Computed values

Formula & Space group & Functional & G [GPa] & Young's modulus [GPa] & Poisson's ratio σ & Mass density [g/cm³] & Bulk modulus of elasticity [GPa] & A^U \\
\hline
tetragonal BaRb2P4O12 & I-4 & r2SCAN & 18.8 & 44.5 & 0.18 & 3.26 & 23.1 & 0.12 \\